Calculated properties

| formula | space group | system | theory | electron affinity [eV] |
|---|---|---|---|---|
| ZnBe3Se4 | P-43m | (110) surface, ending in Se over 2 Be, from the bulk band edges | hybrid DFT (HSE06) | 2.90 |
| (01-18) InZnAsTe surface | R3m | outermost layer half a plane of InAs, subsurface ZnTe, from the bulk band edges | hybrid DFT (HSE06) | 4.39 |